trigonal GaIn2Sb3 (P3m1, trigonal) was studied in SevenNet-0 (machine-learned potential), where its B0 equals 37 GPa. The (010) surface plane of orthorhombic Zr2HfCN2 (Imm2, orthorhombic) (thickness t = 6.9 Å) was studied in DFT-PBE, where its workfunction equals 2.57 eV. monoclinic WMoHf2Li4O12 (C2, monoclinic) was studied in HSE06@PBE, where its computed bandgap equals 4.64 eV. monoclinic Ba2SbVO6 (Pm, monoclinic) was studied in revPBE, where its computed bandgap equals 0.00 eV. Within PW91, the (111) surface of L12 PtNi3 (Pm-3m) (6.3 Å film) (remark: doubtful: it includes the strain energy of another functional's geometry) is found to have a surface energy γ of 2.10 J/m2. A neutral As vacancy (site 2 of 2) in In4PAs2Sb (R3m) (32-atom cell) was studied in PBE+D3(BJ), where its computed energy gap between occupied and unoccupied states equals 0.000 eV. Within SevenNet-0+D3(BJ) (machine-learned potential), a 2D slab of rhombohedral WS2 (3L) is found to have a cleavage energy of 0.53 J/m2. Within MACE-MPA-0 (machine-learned potential), Lu2Si4TaNbO16 (P-4m2) is found to have a B0 of 203 GPa. Within DFT-PBEsol, a 2D slab of Mo3S4Se2 is found to have an a of 3.182 angstrom, a lattice constant b of 16.50 angstrom and a thickness between the outermost atoms of 3.459 angstrom. Within DFT-PBE, the (110) surface plane of tetragonal NbAs (I4_1md, tetragonal) (thickness t = 3.6 Å) is found to have a workfunction of 4.27 eV. MgZn (P63/mmc) was studied in DFT-PBEsol (remark: doubtful), where its density of states N(E) averaged over approximately EF ± 0.4 eV equals 0.309 states/eV per atom. The (11-20) surface plane of rhombohedral Al2Ga2InSb5 (R3m, rhombohedral) (thickness t = 6.6 Å) was studied in DFT-PBE (remark: doubtful: it includes the strain energy of another functional's geometry), where its surface energy γ equals 0.46 J/m2. Within DFT-PBEsol, a neutral Zn antisite on the Mg site (ZnMg) in orthorhombic ZnMgO2 (Pmn2_1, orthorhombic) (biaxially strained by +2% in the (001) plane ({0001} in hexagonal notation), cell of 32 atoms, elemental reference states) is found to have a formation enthalpy of 2.45 eV. The (100) surface plane of tetragonal Al2GaAs3 (I-4m2, tetragonal) (thickness t = 10.0 Å) was studied in DFT-r2SCAN (remark: doubtful: it includes the strain energy of another functional's geometry), where its surface energy γ equals 0.83 J/m2. The (001) surface plane of cubic PdTe2 (Pa-3, cubic) (thickness t = 6.7 Å) was studied in DFT-PBE, where its average distance from each atom to its closest neighbor equals 2.717 angstrom, its vertical distance between the film's topmost and bottommost nuclei equals 5.176 angstrom and its minimum distance between any two atoms equals 2.716 angstrom. trigonal WTaS2Se2 (P3m1, trigonal) was studied in rev-vdW-DF2, where its density of states N(E) averaged over approximately EF ± 0.4 eV equals 0.366 states/eV per atom. Within DFT-r2SCAN, Zn substituting for Mn in B2 PdMn (Pm-3m) (1 in 16) (remark: doubtful: it includes the strain energy of another functional's geometry) is found to have a substitution energy of -0.21 eV. Within DFT-PBEsol, the (10-10) surface of CoAgSb2 (P-3m1) (10.4 Å film) is found to have a density of states N(E) averaged over approximately EF ± 0.2 eV of 0.623 states/eV per atom. Within HSE06@PBE, the (010) surface of SnGeS2 (Cm) (7.7 Å film) is found to have a CBM depth below vacuum of 3.66 eV. The (11-20) surface plane of trigonal Cd2PCl (P3m1, trigonal) (thickness t = 6.4 Å) was studied in DFT (LDA) (remark: doubtful: it includes the strain energy of another functional's geometry), where its surface energy γ equals 0.33 J/m2. Within DFT-PBE, tetragonal WMoBa2O8 (I-4, tetragonal) (remark: doubtful) is found to have a reciprocal of the direction-averaged inverse hole effective mass of 3.596 m0. monoclinic Al2In3P2As3 (Cm, monoclinic) was studied in MS2, where its computed largest energy gap near the Fermi level equals 0.670 eV and its computed energy gap between occupied and unoccupied states equals 0.670 eV. orthorhombic Si2GeO6 (C222, orthorhombic) was studied in DFT-PBEsol (remark: doubtful: it includes the strain energy of another functional's geometry), where its ΔH_mix relative to SiO2 (P6222) and GeO2 (P6222) equals 3.264 meV per atom. monoclinic SnHfGeSiO8 (C2, monoclinic) was studied in DFT-PBEsol (remark: doubtful: the cell and its end members may not have kept one structure), where its ΔH_mix relative to Sn2GeSiO8 (C2) and Hf2GeSiO8 (C2) equals 15.33 meV per atom. Within DFT-PBE, a neutral S vacancy (VS) in trigonal Cd4SSe2Te (P3m1, trigonal) (pure-element reservoirs, 32-atom supercell) (remark: doubtful) is found to have a formation enthalpy of 2.46 eV. A (110)-oriented film of AlBeB (thickness ≈ 9 Å, Tl substituted for the outermost Al) was studied in DFT-PBE (remark: doubtful), where its density of states N(E) averaged over approximately EF ± 0.2 eV equals 0.330 states/eV per atom. A 2D slab of tetragonal AgI (P4/nmm, tetragonal) (3L) was studied in DFT-HSE06, where its E_vac − E_VBM equals 6.14 eV. Within PET-MAD-S 1.6 (machine-learned potential), orthorhombic Cu4ZnCa (Cmmm, orthorhombic) is found to have an average volume per atom of 15.1 Å3/atom. Within WC, Au substituting for Cu (next to 2 Co and 10 Cu) in CoCu3 (Cmcm) (16.7% Au) is found to have a density of states N(E) averaged over approximately EF ± 0.4 eV of 0.725 states/eV per atom, a spin polarisation near the Fermi level of -57.43 %, a total spin moment per cell of 3.25 μB and a largest atomic spin magnetic moment of 1.649 μB. tetragonal ZrHfBa2O6 (P4/mmm, tetragonal) was studied in mBJ (remark: doubtful), where its electron band mass equals 0.63 m0. orthorhombic MoW2 (Cmme, orthorhombic) was studied in DFT-PBE, where its density of states N(E) averaged over approximately EF ± 0.2 eV equals 0.521 states/eV per atom. Within PET-OMat-S (machine-learned potential), the (110) surface plane of cubic RuReTi2 (Fm-3m, cubic) (thickness t = 8.8 Å) is found to have a surface energy γ of 2.64 J/m2.